DFT results

## cesium rubidium iridium fluoride CsRbIrF6 (P312, No. 149)
r²SCAN results
magnetisation: 0.056 T

## Yb5Si3O12S (P63/m)
r²SCAN results
magnetisation: 0.17 T
spin polarisation at Fermi level: -95 %

## UCsPo2 (P6_3/mmc, No. 194)
r2SCAN+rVV10 results
magnetisation: 0.20 T

## La2Co3 intermetallic (Fdd2, No. 43)
r²SCAN results
magnetisation: 0.35 T
spin polarisation at Fermi level: 40 %

## C8H14CuN4O6 (P2_1, No. 4)
r2SCAN+rVV10 results
magnetisation: 0.042 T

## actinium neptunium titanium oxide AcNpTiO6 (P312, No. 149)
r2SCAN+U results
magnetisation: 0.17 T

## Zr3PdZn3 intermetallic (Imm2, No. 44)
r²SCAN results
magnetisation: 0.12 T
spin polarisation at Fermi level: -4 %

## Fe2CoRh (P4/mmm)
r²SCAN results
magnetisation: 2.15 T
spin polarisation at Fermi level: -60 %

## tantalum chromium ruthenium boride Ta2CrRu5B2 (P4/mbm, No. 127)
r²SCAN results
magnetisation: 0.16 T
spin polarisation at Fermi level: 38 %

## lithium strontium vanadium chloride Li2SrVCl6 (R3, No. 146)
r2SCAN+U results
magnetisation: 0.15 T

## U2S3I2 (C2/m, No. 12)
r2SCAN+rVV10 results
magnetisation: 0.25 T

## Cu(C2SO4F3)2·4H2O (P-1)
r2SCAN+rVV10 results
magnetisation: 0.034 T